Simulation summary

Ba2S3(110) surface [I41md, No. 109] (6.5 Å film) was studied in PBE, where its mean nearest-neighbour (NN) spacing equals 2.672 angstrom, its film thickness t from the outermost nuclear positions equals 5.236 angstrom and its shortest nearest-neighbor distance equals 2.104 angstrom.
ordered In0.4Ga0.4Al0.2P(11-20) surface [R3m, No. 160] (4.0 Å film) was studied in PBE, where its mean nearest-neighbour (NN) spacing equals 2.371 angstrom, its film thickness t from the outermost nuclear positions equals 2.778 angstrom and its shortest nearest-neighbor distance equals 2.304 angstrom.
FeB-type ZrSi(010) surface (5.7 Å film) was studied in PBE, where its mean nearest-neighbour (NN) spacing equals 2.553 angstrom, its film thickness t from the outermost nuclear positions equals 3.960 angstrom and its shortest nearest-neighbor distance equals 2.422 angstrom.
Within PBE, the (010) surface of TaW [Cmmm] (11.5 Å film) is found to have a mean nearest-neighbour (NN) spacing of 2.761 angstrom, a film thickness t from the outermost nuclear positions of 9.260 angstrom and a shortest nearest-neighbor distance of 2.708 angstrom.
Within PBEsol, cubic Ag2O(111) surface [Pn-3m, No. 224] (8.2 Å film) is found to have a mean nearest-neighbour (NN) spacing of 2.050 angstrom, a film thickness t from the outermost nuclear positions of 6.748 angstrom and a shortest nearest-neighbor distance of 2.022 angstrom.
The (110) surface of In2PAs [I-42d] (4.2 Å film) was studied in PBEsol, where its mean nearest-neighbour (NN) spacing equals 2.516 angstrom, its film thickness t from the outermost nuclear positions equals 2.806 angstrom and its shortest nearest-neighbor distance equals 2.483 angstrom.
The (001) surface of ZrGe [Fm-3m] (16.2 Å film) was studied in PBEsol, where its mean nearest-neighbour (NN) spacing equals 2.673 angstrom, its film thickness t from the outermost nuclear positions equals 13.90 angstrom and its shortest nearest-neighbor distance equals 2.622 angstrom.
The (001) surface of InScAl2O6 [P21/c] (5.1 Å film) was studied in PBE, where its mean nearest-neighbour (NN) spacing equals 1.863 angstrom, its film thickness t from the outermost nuclear positions equals 4.409 angstrom and its shortest nearest-neighbor distance equals 1.738 angstrom.
cubic BaF2(111) surface [Fm-3m, No. 225] (7.2 Å film) was studied in PBE, where its mean nearest-neighbour (NN) spacing equals 2.651 angstrom, its film thickness t from the outermost nuclear positions equals 5.219 angstrom and its shortest nearest-neighbor distance equals 2.632 angstrom.
The (110) surface of MoSi2-type Ti2Zn [I4/mmm] (10.6 Å film) was studied in PBE, where its mean nearest-neighbour (NN) spacing equals 2.723 angstrom, its film thickness t from the outermost nuclear positions equals 8.654 angstrom and its shortest nearest-neighbor distance equals 2.697 angstrom.
NiPtRu2(110) surface [P4mm, No. 99] (5.7 Å film) was studied in PBE, where its mean nearest-neighbour (NN) spacing equals 2.563 angstrom, its film thickness t from the outermost nuclear positions equals 3.805 angstrom and its shortest nearest-neighbor distance equals 2.536 angstrom.
Within PBEsol, NaCl-type LaAs(001) surface (9.2 Å film) is found to have a mean nearest-neighbour (NN) spacing of 3.001 angstrom, a film thickness t from the outermost nuclear positions of 6.056 angstrom and a shortest nearest-neighbor distance of 2.974 angstrom.
The (010) surface of Co2AgCu [Cm] (5.2 Å film) was studied in PBEsol, where its mean nearest-neighbour (NN) spacing equals 2.360 angstrom, its film thickness t from the outermost nuclear positions equals 4.204 angstrom and its shortest nearest-neighbor distance equals 2.254 angstrom.
NiCo2Si6(11-20) surface [P-3m1, No. 164] (3.8 Å film) was studied in LDA, where its mean nearest-neighbour (NN) spacing equals 2.259 angstrom, its film thickness t from the outermost nuclear positions equals 2.046 angstrom and its shortest nearest-neighbor distance equals 2.240 angstrom.
A free-standing 2D crystal of InSb [P4/nmm, No. 129] (4 layers) was studied in PBE+D3(BJ), where its mean nearest-neighbour (NN) spacing equals 2.994 angstrom, its thickness excluding van der Waals radii equals 18.00 angstrom and its mean spacing of neighbouring layers equals 4.805 angstrom.
Within LDA, RbF(001) surface [Fm-3m, No. 225] (10.9 Å film) is found to have a mean nearest-neighbour (NN) spacing of 2.695 angstrom, a film thickness t from the outermost nuclear positions of 8.207 angstrom and a shortest nearest-neighbor distance of 2.689 angstrom.
A free-standing 2D crystal of ordered PtS0.5SeTe0.5 [P3m1, No. 156] (2 layers) was studied in PBE+D3(BJ), where its mean nearest-neighbour (NN) spacing equals 2.530 angstrom, its thickness excluding van der Waals radii equals 17.31 angstrom and its mean spacing of neighbouring layers equals 9.701 angstrom.
Within PBEsol, B11 AgTi(100) surface [P4/nmm, No. 129] (10.1 Å film) is found to have a mean nearest-neighbour (NN) spacing of 2.752 angstrom, a film thickness t from the outermost nuclear positions of 8.613 angstrom and a shortest nearest-neighbor distance of 2.638 angstrom.
CuAgS2(010) surface [P21/c, No. 14] (4.7 Å film) was studied in PBE, where its mean nearest-neighbour (NN) spacing equals 2.296 angstrom, its film thickness t from the outermost nuclear positions equals 3.119 angstrom and its shortest nearest-neighbor distance equals 2.216 angstrom.
Within PBE+D3(BJ), a sheet of HfSnS2Se2 [C2/m] (1 layer) is found to have a mean nearest-neighbour (NN) spacing of 2.609 angstrom, a thickness excluding van der Waals radii of 3.289 angstrom, a lattice parameter a of 3.672 angstrom and a unit-cell parameter b of 6.491 angstrom.
The (010) surface of NiSb2 [Pnnm] (15.7 Å film) was studied in PBEsol, where its mean nearest-neighbour (NN) spacing equals 2.492 angstrom, its film thickness t from the outermost nuclear positions equals 14.36 angstrom and its shortest nearest-neighbor distance equals 2.444 angstrom.
ordered Sc0.6Ga0.4N(100) surface [C2/m, No. 12] (9.0 Å film) was studied in PBEsol, where its mean nearest-neighbour (NN) spacing equals 2.027 angstrom, its film thickness t from the outermost nuclear positions equals 7.870 angstrom and its shortest nearest-neighbor distance equals 1.889 angstrom.
WZ AlAs(11-20) surface (10.0 Å film) was studied in PBEsol, where its mean nearest-neighbour (NN) spacing equals 2.434 angstrom, its film thickness t from the outermost nuclear positions equals 8.420 angstrom and its shortest nearest-neighbor distance equals 2.402 angstrom.
Within PBE, the (101) surface of Mg2Zn [I4/mmm] (15.5 Å film) is found to have a mean nearest-neighbour (NN) spacing of 2.854 angstrom, a film thickness t from the outermost nuclear positions of 14.30 angstrom and a shortest nearest-neighbor distance of 2.827 angstrom.
Within PBEsol, epsilon-SnAg3(100) surface [Pmmn, No. 59] (9.5 Å film) is found to have a mean nearest-neighbour (NN) spacing of 2.901 angstrom, a film thickness t from the outermost nuclear positions of 7.296 angstrom and a shortest nearest-neighbor distance of 2.882 angstrom.
Within r2SCAN, the (110) surface of B2 LuAu [Pm-3m] (7.4 Å film) is found to have a mean nearest-neighbour (NN) spacing of 2.963 angstrom, a film thickness t from the outermost nuclear positions of 4.926 angstrom and a shortest nearest-neighbor distance of 2.902 angstrom.
Within PBE, a (110) film of GaSb (about 9 Å thick, with N for the outermost Sb) is found to have a mean nearest-neighbour (NN) spacing of 2.216 angstrom, a thickness excluding van der Waals radii of 5.026 angstrom and a nearest-neighbour distance from a substitution site to the rest of the slab of 1.915 angstrom.
AgCo(11-20) surface [P-6m2, No. 187] (4.1 Å film) was studied in PBE, where its mean nearest-neighbour (NN) spacing equals 2.477 angstrom, its film thickness t from the outermost nuclear positions equals 2.962 angstrom and its shortest nearest-neighbor distance equals 2.107 angstrom.
Within LDA, wurtzite CdTe(10-10) surface (3.9 Å film) is found to have a mean nearest-neighbour (NN) spacing of 2.721 angstrom, a film thickness t from the outermost nuclear positions of 2.049 angstrom and a shortest nearest-neighbor distance of 2.721 angstrom.
Within PBE+D3(BJ), a sheet of SnCuO2 [P4mm] (3 layers) is found to have a mean nearest-neighbour (NN) spacing of 2.026 angstrom and a thickness excluding van der Waals radii of 10.20 angstrom.
Within r2SCAN, MgGeN2(11-20) surface [R3m, No. 160] (9.6 Å film) is found to have a mean nearest-neighbour (NN) spacing of 1.853 angstrom, a film thickness t from the outermost nuclear positions of 8.523 angstrom and a shortest nearest-neighbor distance of 1.724 angstrom.
θ-TaN(11-20) surface (10.2 Å film) was studied in PBEsol, where its mean nearest-neighbour (NN) spacing equals 2.156 angstrom, its film thickness t from the outermost nuclear positions equals 8.603 angstrom and its shortest nearest-neighbor distance equals 2.050 angstrom.